DFT results

* Ca2Ir2AlSn3 in Cm: r²SCAN interband ε2 (0.5 eV) 39, interband ε2 (0.75 eV) 39, interband ε2 (1 eV) 22, interband ε2 (1.25 eV) 15, interband ε2 (1.5 eV) 16, interband ε2 (2 eV) 13
* Pd4Sn3Si in Pm: r²SCAN states at Fermi level with spin-orbit coupling 0.26 per eV per atom
* FrYbCuS3 in Cmcm: HSE06 computed least direct gap 1.16 eV
* Remeika phase La3Rh4Sn13: r²SCAN interband ε2 (0.5 eV) 102, interband ε2 (0.75 eV) 47, interband ε2 (1 eV) 35, interband ε2 (1.25 eV) 33, interband ε2 (1.5 eV) 35, interband ε2 (2 eV) 29